Simulation summary

At the DFT-r2SCAN level, non-polar orthorhombic (Pbcn) HfO2 with Se on 3.12% of the anion sites (stress-free, Hf32O62Se2 cell) (remark: not checked against measurements) shows a short lattice constant of the pseudocubic cell of 4.965 angstrom, a pseudocubic lattice parameter bpc, with apc ≤ bpc ≤ cpc of 5.247 angstrom and a long-axis lattice parameter of the pseudocubic cell of 5.756 angstrom.

According to r2SCAN on HSE06 geometries, a titanium–magnesium defect pair (Ti_Hf–Mg_Hf) in ferroelectric orthorhombic hafnium(IV) oxide (charge -1, spin 1/2, about C1 symmetry, nucleus: O with 3 Hf at 2.03 to 2.22 Å, 2.58 Å from the atom with the most spin) (remark: this charge is never the stable one; the electron may be partly the host's own; in a test radical the isotropic part was over 25% off the all-electron value) has an isotropic hyperfine parameter a for ¹⁷O of -17.5 MHz and an anisotropic ¹⁷O hyperfine coupling constant b (A∥ = a + 2b) of -15.3 MHz.

According to r2SCAN on HSE06 geometries, Si on C's site next to interstitial C in 4H-SiC (P63mc) (4H polytype, charge +1, spin 1/2, on the quasi-cubic site of C, about Cs symmetry, nucleus: Si with 3 C at 1.85 to 1.87 Å and 1 Si at 2.18 Å, 2.93 Å from the atom with the most spin, mean of 2 alike) (remark: this charge is never the stable one) has an atomic spin population (Voronoi partitioning) of 0.041 electrons.

At the level of a mean-field microkinetic model on rev-vdW-DF2 (worse than guessing on published processes), thermal ALD of CuAl on Al/Cu-terminated η2-CuAl(001) (axes b < c < a) from [Cu(Me-amd)]2, then Al(CH3)3, then H2 (doses: 10 Pa for 2 s then 100 Pa for 10 s then 100 Pa for 10 s, with 5 s purges, Me-amd: N,N'-dimethylacetamidinate) (remark: this model missed its lab check; growth from the precursor alone may be false; the precursor already loosens a ligand as it lands; the model has no sink for the precursor's carbon, so any that stays limits growth; saturation is unsure, as dense layers rebuild the surface; self-limited growth, off the film's composition, with solid C favoured; growth that counts as self-limited may still rise with the dose) shows a net Al deposition per ALD cycle at 300 °C of 0.78 atoms/nm² and a net Cu deposition per ALD cycle at 300 °C of 1.9 atoms/nm².

According to DFT-r2SCAN, an In atom (bonded to 4 O and 1 H; to 5 O without the defect; 1.84 Å from the defect) at an O vacancy holding one H (charge +1; as H on metal; the missing O was bonded to 2 In and 1 Ga; nearest metals In at 1.9 Å, Ga at 2.0 Å, In at 2.5 Å, In at 3.4 Å and In at 3.4 Å) in a-InGaO (In:Ga = 2:1) (remark: not checked against measurements; a learned potential made the glass; without the cell's charged background, about 0.2 eV higher per unit of positive charge; with the core hole its sign may differ) has an initial-state In 1s core-level binding energy shift relative to the In average in the defect-free film of 0.56 eV and an initial-state In 1s core-level binding energy shift relative to the same atom in the defect-free structure of 0.45 eV.

According to r2SCAN+rVV10, the etch step (*N)2(*NH)SiH + HF(g) + NH3(g) → (*N)2SiHF···*NH2 + NH3(g) (HF adding across the Si-N back bond (to *NH), with NH3 as the proton's relay) on β-phase Si3N4(0001) with 6.0 Si-H and 6.0 NH per square nanometre (1.50 nm² cell) has a Si-F distance at the transition state (a bond that the reaction forms) of 1.76 Å, a transition-state N-H distance, shorter of the two bonds made of 1.01 angstrom, a transition-state N-H distance, longer of the two bonds made of 1.28 angstrom, a scissile F–H bond length in the transition structure of 2.23 angstrom, a scissile N–H bond length in the transition structure of 1.36 angstrom and a lower limit on the imaginary-mode frequency νi at the saddle point of 956 1/cm.

According to DFT-r2SCAN, an O atom (bonded to 1 In, 1 Ga and 1 Zn; 3.03 Å from the defect) at interstitial H (charge -1; as a hydroxyl; nearest metals Ga at 2.4 Å, Ga at 2.4 Å, Zn at 2.6 Å, Ga at 3.2 Å and Ga at 3.3 Å) in amorphous InGaZnO4 (cooled at 3 K/ps) (remark: such values missed their lab check; a learned potential made the glass; it may ionize in a larger cell; metals trap two of the electrons, and in HSE06 such forms are almost never as stable as charge +1) has a ¹⁷O QCC (C_Q) of 5.04 MHz and a ηQ of 0.25.

According to rev-vdW-DF2, a bilayer of GaSe-type In2SSe (S-In-In-Se from the bottom) in AbbA CbbC stacking (sites lettered from the bottom, anions in capitals) (remark: not checked against measurements) has a VBM relative to the vacuum level above of -5.834 eV and a conduction band edge Ec relative to the vacuum level on the upper side of -4.796 eV.

According to PBEsol on HSE06 geometries, a gold atom occupying a silicon lattice site in zincblende SiGe (an ordered alloy, charge +1, spin 1, about C1 symmetry, nucleus: Si with 4 Ge at 2.38 to 2.41 Å, 3.96 Å from the atom with the most spin, mean of 2 alike) (remark: the ground state is unsure; the isotropic part lacks core polarization) has a ²⁹Si isotropic hyperfine coupling constant of -5.43 MHz and an anisotropic ²⁹Si hyperfine constant b (A∥ = a + 2b) of -1.82 MHz.

According to optB88-vdW//rev-vdW-DF2, the reaction MoO2(acac)2* → MoO(acac)2* + O* on Mo(110) precovered with 9.1 NH per nm² (1.75 nm² cell, acac: acetylacetonate) (remark: the same calculation in rev-vdW-DF2 missed its lab check on clean surfaces' barriers; the layer rearranges into a higher form than its reference, and a lower one may exist; the layer has a lower arrangement that the search missed; the barrier may be too high, as the path starts above the reactants' lowest state) has an activation barrier relative to the adsorbed reactant of 2.35 eV.

At the DFT-r2SCAN level, a titanium–sodium defect pair (Ti_Mg–Na_Mg) in periclase (magnesium monoxide) (in its lowest form at each charge) (remark: not checked against measurements) shows a lowest principal value of the force dipole tensor at defect charge q = +1, Fermi level at the top of the valence band (positive when it dilates the crystal) of 4.5 eV, a second-largest principal value of the elastic dipole tensor Pij at q = +1 with the Fermi level at the valence band edge (positive sign for expansion) of 6.4 eV and a largest principal elastic dipole component, q = +1, Fermi level referenced to and set at the VBM (positive sign for lattice dilation) of 6.5 eV.

According to HSE06-D3(BJ)//r2SCAN+rVV10, the reaction In(OiPr)2* + F* + iPrOH(g) → In(OiPr)3* + HF(g) at a top In atom (originally bonded to 6 F) on (01-12) InF3 surface (1.17 nm² cell) (remark: not checked against measurements; a state may be metastable) has a reaction energy of the ligand's uptake of 0.59 eV.

According to PBE0-D3(BJ) on r2SCAN+rVV10 geometries, the reaction Si-O + HCl → Si-Cl + H-O of one molecule with one Si-O bond in Al2SiO5 glass (at one 1.63 Å bond picked as typical, with the attacked Si bonded to 4 O, and the leaving O to 2 Si at an angle of 137° to the bond) (remark: not checked against measurements; a learned potential made the glass; other bonds change too; the search is unsure in glasses with a metal; includes a lasting rearrangement of the glass) has an encounter complex energy relative to the infinitely separated molecule and glass of 0.29 eV.

At the r2SCAN on HSE06 geometries level, a zinc–oxygen defect pair (Zn_Ga–O_P) in zincblende gallium monophosphide (F-43m, #216) (charge -1, spin 1/2, about Cs symmetry, nucleus: O with 2 Ga at 1.94 Å and 1 Zn at 2.12 Å, part of the defect, 2.75 Å from the atom with the most spin) (remark: this charge is never the stable one; in a test radical the isotropic part was over 25% off the all-electron value) shows an isotropic hyperfine parameter a for ¹⁷O of -176 MHz and an anisotropic ¹⁷O hyperfine coupling constant b (A∥ = a + 2b) of -8.62 MHz.

At the DFT-r2SCAN level, a Zn atom (bonded to 4 O; 3.79 Å from the defect) at an O vacancy (charge 0; the missing O was bonded to 1 Ga and 2 Zn; nearest metals Zn at 1.6 Å, Zn at 1.6 Å, Ga at 1.6 Å, Zn at 3.2 Å and Zn at 3.4 Å) in a-GaZnO (Ga:Zn = 1:5) (remark: not checked against measurements; a learned potential made the glass; with the core hole its sign may differ) shows an initial-state Zn 1s core-level binding energy shift relative to the Zn average in the defect-free film of -0.04 eV and an initial-state Zn 1s core-level binding energy shift relative to the same atom in the defect-free structure of 0.05 eV.

At the PBEsol ΔSCF on r2SCAN geometries level, a scandium–hafnium defect pair (Sc_Zr–Hf_Zr) in monoclinic zirconium(IV) oxide (charge -1, atom: O with 2 Zr at 2.13 to 2.24 Å, 1 Hf at 2.20 Å and 1 Sc at 2.21 Å, 2.2 Å from the defect) (remark: such values missed their lab check) shows an O 1s XPS chemical shift vs. the equivalent site in the defect-free crystal of -0.37 eV and an O 1s core-level binding energy shift relative to the average over O sites in the perfect crystal of -0.15 eV.

According to DFT-HSE06, interstitial H in amorphous In-Sn-Zn oxide (In:Sn:Zn = 3:1:2) (145-atom sample no. 6) (remark: a learned potential made the glass; the activation energy is too high, to judge by measurements on In-Ga-Zn oxides) has a long-range diffusion barrier relative to the most stable site, q = +1 of 1.24 eV.

At the HSE06 on r2SCAN geometries level, an O atom (bonded to 1 In, 1 Ga and 2 Zn; 2.90 Å from the defect) at an O vacancy (charge +2; the missing O was bonded to 2 Ga and 1 Zn; nearest metals Ga at 2.0 Å, Zn at 2.1 Å, Zn at 2.7 Å, Ga at 3.2 Å and Ga at 3.2 Å) in a-In–Ga–Zn–O with cation ratio In:Ga:Zn = 2:3:1 (remark: such values missed their lab check; a learned potential made the glass; includes a lasting rearrangement of the glass) shows a ¹⁷O QCC (C_Q) of 3.63 MHz.

At the harmonic transition-state theory on r2SCAN+rVV10//rev-vdW-DF2 level, the reaction IrCp(CO)* → Ir(Cp)* + CO* on Ir(100) (remark: the same calculation in rev-vdW-DF2 missed its lab check on barriers; an earlier saddle may be higher) shows a log₁₀(k_−1/s⁻¹), reverse step, per site with θ = 1 for each reacting adsorbate, T = 300 °C of 4.7.

According to ωB97M-V/C-PCM//B3LYP-D4, the reaction SiF3-OTi(OH)3 + H3PO4 (aqueous Si–O cleavage, Ti silicate cluster model) (3 further explicit waters, etchant at 1 mol/L, associative path) (remark: this method missed its lab check; the vibrations don't confirm a saddle; the metal has fewer neighbors than in many solids, so may react far more easily than its film; the metal may hold too few waters; forms with a further bridge, which can be much lower, were left out) has a ΔG‡(25 °C, largest rise from reactants or any earlier minimum) of 54.7 kJ/mol and a base-10 logarithm of the per-bond Eyring rate in s⁻¹ at 25 °C and an etchant concentration of 1 mol L⁻¹ of 3.2.

According to ωB97X-D3(BJ), the saddle point for the gas-phase AlHCl2 + SiH4 → AlH2Cl + SiH3Cl ligand-exchange reaction (singlet path) has an Al-Cl distance (breaking bond) of 2.24 angstrom, a Mayer bond index of the breaking Al···Cl bond of 0.71, a Si-H distance (breaking bond) of 1.73 angstrom, a Mayer bond index of the breaking Si···H bond of 0.45, a distance between the Al and H atoms of the bond being made of 1.66 angstrom and a Mayer bond order of the forming Al-H bond of 0.48.

At the DFT-r2SCAN level, interstitial Na in NbN (P-6m2) (remark: not checked against measurements; a structure wasn't relaxed in its final electronic state) shows a heat of solution of Na from bulk sodium of 9.82 eV.

At the rev-vdW-DF2//r2SCAN+rVV10 level, the etch step (*Si)(*SiH)Si(OH)2 + HF(g) → (*Si)SiF(OH)2 + *SiH2 (HF breaking the Si-Si chain bond; once the site has reacted with 1 H2O) on Si(110) surface with each topmost Si atom bonded to one H atom (1.25 nm² cell) (remark: r2SCAN+rVV10 missed its lab check on barriers) shows an energy barrier from the adsorbed reactants to the transition state of 1.57 eV, a ΔE‡ measured from the separated reactants of 1.04 eV and a reverse barrier of 1.52 eV.

At the HSE06 on r2SCAN+rVV10 geometries level, polar orthorhombic (Pca21) HfO2 with La on 12.5% of the cation sites and compensating vacancies on 3.12% of the O sites, with the dopants filling adjacent cation planes in turn, normal to the polar phase's a axis (stress-free, Hf28La4O62 cell, uniform polarization reversal with the polar and spacer layers swapping roles) shows a calculated band gap (at the transition state) of 5.50 eV.